{"compound": "H-terminated Si(111) (one H per top-layer Si atom)", "system": "F atom (bonded to Si of the surface; accepting an H bond from F) of reacted XeF2 (split into Xe (with no bond to the surface), F (on Si) and HF (with H from the slab, with no bond to the surface)), areal coverage of 0.87 per square nanometer", "method": "r²SCAN+rVV10", "remark": "other products may be lower", "bond length F-Si (to the surface) [Å]": 1.65, "hydrogen-bond length from H to its acceptor (accepted from F) [Å]": 1.72, "height above the adsorbate-free surface's top heavy atom [Å]": 1.6}